r2SCAN gives F4NbOTl (C2) a cell volume per atom of 20.6 Å³/atom.

DD-r2SCANH predicts that As at the W position (site 2 of 2) in monoclinic tungsten trioxide (P2_1/c) (substituted fraction x = 1/8) (remark: doubtful) has a cell spin magnetic moment of 0.500 Bohr magnetons and a largest atomic spin magnetic moment of 0.101 Bohr magnetons.